DFT results

Formula, Space group, Theory, Result, expt.
Cs2U3OsO12, R-3m, r2SCAN meta-GGA, formation energy from the elements -2.8 eV atom⁻¹, -
C4H8N2O5, P2_1/c, r²SCAN+rVV10, ΔE_hull 88 meV atom⁻¹; cohesive energy 4.61 eV atom⁻¹; crystal density 1.70 g/cm³, -
Pd6Cu5Se, Immm, r2SCAN meta-GGA, calculated band gap Eg 0.0 eV, -
Rb3SrCe2S6, C2/m, r²SCAN+rVV10, cell volume per atom 29 Å^3/atom, -
CoAl2Si2, C2/m, r2SCAN meta-GGA, 44 component of the elastic stiffness tensor in Voigt notation 62.5 GPa; 55 component of the elastic stiffness tensor in Voigt notation 77.5 GPa; 66 component of the elastic stiffness tensor in Voigt notation 44.9 GPa; 15 component of the elastic stiffness tensor in Voigt notation -11.3 GPa; 25 component of the elastic stiffness tensor in Voigt notation -3.2 GPa; 35 component of the elastic stiffness tensor in Voigt notation -21.5 GPa, -
Zr2FeSi, Amm2, r2SCAN meta-GGA, cell volume per atom 18 Å^3/atom, -
CoPd2Te4, C2/m, r2SCAN meta-GGA, ⟨V_Bader⟩(Co) 12.3 Å³; ⟨V_Bader⟩(Pd) 18.2 Å³; ⟨V_Bader⟩(Te) 27.1 Å³, -
YScPdGa, Amm2, r2SCAN meta-GGA, 44 component of the elastic stiffness tensor in Voigt notation 3.3 GPa; 55 component of the elastic stiffness tensor in Voigt notation 56.2 GPa; 66 component of the elastic stiffness tensor in Voigt notation 54.6 GPa, -
Nb2V3Mn, R-3m, r2SCAN meta-GGA, average Bader charge of Nb 0.54 e; average Bader charge of V 0.07 e; average Bader charge of Mn -1.29 e, -
Y2Zn16In, R3m, r2SCAN meta-GGA, R(450 nm) 70 %; R(550 nm) 63 %; R(633 nm) 61 %; R(650 nm) 61 %, -
Zr6IrSb2, P-62m, r2SCAN meta-GGA, cell volume per atom 22 Å^3/atom, -
LaCoAl4, Pmma, r2SCAN meta-GGA, elastic shear modulus 65.6 GPa; modulus of elasticity 158 GPa; Poisson's coefficient ν 0.21; crystal density 4.68 g/cm³; B 88.7 GPa; universal elastic anisotropy index 0.37, density 4.61 g/cm³ (orthorhombic)
FrIrF6, C2/m, r2SCAN meta-GGA, magnitude of ms(Ir) with SOC 0.80 μB, -
Ca2Zn2Ge3, Cmcm, r2SCAN meta-GGA, cell volume per atom 20 Å^3/atom, -
Sc2CoCu, P4/mmm, r2SCAN meta-GGA, ⟨V_Bader⟩(Sc) 11.2 Å³; ⟨V_Bader⟩(Co) 21.1 Å³; ⟨V_Bader⟩(Cu) 21.7 Å³, -
Na2YPaTe4, P2/m, r²SCAN+rVV10, 5p orbital population per Te atom (occupied states) 4.7; centroid of the occupied Te 5p PDOS (EF = 0) -3.35 eV, -
Mg6AgZn5, Cmmm, r2SCAN meta-GGA, optical absorption per unit volume of a small spherical particle in water between 400 and 700 nm 7.8 μm²/μm³; optical absorption per unit volume of a small spherical particle in water between 700 and 1350 nm 1.2 μm²/μm³, -
NpPu2F8, C2/m, r²SCAN+U, Np–F nearest-neighbor distance 2.37 Å; Pu–F nearest-neighbor distance 2.41 Å, -
Bi2MgMnSe4Br2, C2/m, r²SCAN+rVV10, Mn–Se nearest-neighbor distance 2.61 Å; Mg–Se nearest-neighbor distance 2.69 Å; Mg–Br nearest-neighbor distance 2.71 Å; Bi–Se nearest-neighbor distance 2.73 Å, -
CuCoO3, R-3, r²SCAN+U, band gap pressure coefficient 0.4 meV/GPa; calculated band gap volume deformation potential -0.08 eV; calculated logarithmic volume derivative of the minimum direct bandgap -0.30 eV; d ln M/d ln V 0.95; B 227 GPa, -
La6WO12, R-3, r2SCAN meta-GGA, 5d orbital population per La atom (occupied states) 1.1; La 5d-band center vs. VBM (occupied states) -1.83 eV; 4f orbital population per La atom (occupied states) 0.2; La 4f-band center vs. VBM (occupied states) -0.88 eV; 5d orbital population per W atom (occupied states) 3.0; W 5d-band center vs. VBM (occupied states) -3.89 eV, -
ScPt9Sn2, P4/mmm, r2SCAN meta-GGA, Sc-site Vzz 0.07 ×10²¹ V/m²; Sc quadrupolar asymmetry parameter ηQ 0.00; modulus of the scandium nuclear quadrupole coupling e²Qq/h 0.396 MHz; position of the highest-frequency peak in the scandium NQR spectrum 0.085 MHz; Sn-site Vzz 1.16 ×10²¹ V/m²; Sn quadrupolar asymmetry parameter ηQ 0.00, -
Na2HgOBr2, Cmcm, r²SCAN+rVV10 shifted to the HSE06 gap, photon energy at which the direct absorption coefficient reaches 1 μm⁻¹ 4.30 eV; calculated absorption edge offset above Eg 0.29 eV; photon energy at which the direct absorption coefficient reaches 10 μm⁻¹ 5.07 eV; coefficient of direct absorption for 589 nm light 0.00 per μm; η_max of an ideal 0.5 μm thick solar cell (direct transitions only) 0.0 %, -
K3NaMg2Sn2, Pm, r2SCAN meta-GGA, electron effective mass along b 0.20 m_e; me* (6° from [10−1]) 0.56 m_e; me* (6° from [101]) 1.3 m_e, -